Computed values

Formula & Symmetry & Case & Theory & Remark & Result & measured \\
\hline
GaInSe$_{2}$ & - & 2D slab & PBEsol & doubtful & electron affinity (EA) 4.39 eV & - \\
In$_{2}$Au & - & thin (111)-oriented layer, around 11 Å in thickness & PBEsol & - & unit-cell edge length a 4.622 Å; average nearest-neighbor distance 2.825 Å; separation of the outermost nuclei along the surface normal 9.389 Å & - \\
Hf4Ni7Ge6 & Im-3m & - & SevenNet-l3i5 (machine-learned potential) & - & mean atomic volume 14.1 Å^3/atom & - \\
kotulskite (PdTe) & - & neutral native palladium interstitial (Pd$_\text{i}$), supercell size: 32 atoms, chemical potential limit: Pd-rich & AM05 & doubtful: it includes the strain energy of another functional's geometry & defect formation energy 0.46 eV & - \\
ScGaN2 & P3m1 & (11-20) surface, 5.1 Å film & SCAN & - & electron affinity (EA) 2.85 eV & - \\
HfZrTiN3 & Imm2 & (010) surface, 8.9 Å film & PBEsol & - & surface energy per unit area 1.61 J m-2 & - \\
rhombohedral InLiAsCl & R3m & (11$\bar{2}$0) surface plane, 4.2 Å slab & HSE06@PBE & - & ionization potential (IP) 5.87 eV & - \\
monoclinic Al$_{4}$GaP$_{5}$ & Cm & neutral phosphorus vacancy (V$_\text{P}$) (site 2 of 5), 30-atom supercell, elemental reference states & PBE & doubtful & defect formation energy 3.56 eV & - \\
HfGe & P-3m1 & As substituting for Ge, 12.5% As & PBE & - & density of electronic states g(E) within roughly 0.4 eV on either side of the Fermi level 0.585 states/eV per atom & - \\
L12 Co$_{3}$Nb & - & zirconium incorporated on the niobium sublattice (Zr$_\text{Nb}$), 1 out of 8 & PBE & - & density of electronic states g(E) within roughly 0.4 eV on either side of the Fermi level 1.054 states/eV per atom & - \\
hexagonal Cd$_{2}$SSe & P6$_{3}$mc & (10$\bar{1}$0) surface plane, 3.7 Å slab & HSE06@PBE & - & computed smallest direct gap 2.501 eV & - \\
tetragonal NiMo & P4/nmm & - & PET-OMat-S (machine-learned potential) & - & mean atomic volume 13.4 Å^3/atom & - \\
tetragonal Cu$_{3}$Se$_{2}$ & P$\bar{4}$2$_{1}$m & (100) surface plane, 12.8 Å slab & PBE & - & average nearest-neighbor distance 2.381 Å; separation of the film's two opposite outermost atomic planes 12.50 Å; smallest interatomic separation 2.314 Å & - \\
MgAg2 & - & (001) film, about 10 Å thick ({0001} on the underlying hexagonal axes), with Hg for the outermost Ag & r2SCAN+D3(BJ) & doubtful: the cells may differ in a second way, such as a distortion that only some of them made, so their differences needn't come from the stated change & density of electronic states g(E) within roughly 0.2 eV on either side of the Fermi level 0.321 states/eV per atom & - \\
hexagonal Pb$_{2}$Mg & P$\bar{6}$m2 & - & PBEsol & doubtful & density of electronic states g(E) within roughly 0.4 eV on either side of the Fermi level 0.403 states/eV per atom & - \\
fluorite CdF$_{2}$ & - & (111) surface plane, 19.0 Å slab & PBE & - & electron affinity (EA) 5.31 eV & CdF2 (fluorite, Fm-3m): electron affinity 4 eV (single crystal, photoemission yield) \\
cubic InAl$_{3}$Sb$_{4}$ & P$\bar{4}$3m & - & PBEsol & - & computed band gap 0.83 eV & - \\
trigonal ZnHgTe$_{2}$ & P3m1 & (11$\bar{2}$0) surface plane, 6.8 Å slab & PBE & - & ionization potential (IP) 5.34 eV & - \\
Mg4S3Te & P3m1 & (11-20) surface, 4.2 Å film & PBEsol & - & surface energy per unit area 0.38 J m-2 & - \\
MnP-type NiSi & Pnma & (001) surface, 5.6 Å film & PBE & - & density of electronic states g(E) within roughly 0.2 eV on either side of the Fermi level 0.618 states/eV per atom & - \\
zinc blende GaP & - & (110) surface plane, 15.4 Å slab & r2SCAN & - & electron affinity (EA) 4.21 eV & electron affinity 3.45 eV (single crystal, (110) face, cleaved surface, approximate preliminary value, photoemission) \\
trigonal Si$_{3}$GeO$_{8}$ & P3m1 & - & rigid-ion Morse (force field) & - & mean atomic volume 17.9 Å^3/atom & - \\
tetragonal Cu$_{2}$NiCoMn$_{4}$Sb$_{4}$ & I$\bar{4}$2m & - & PBEsol & - & mean atomic volume 17.0 Å^3/atom & - \\
hcp Al & P6$_{3}$/mmc & (10$\bar{1}$0) surface plane, 14.8 Å slab & PBE & doubtful & density of electronic states g(E) within roughly 0.2 eV on either side of the Fermi level 0.462 states/eV per atom & - \\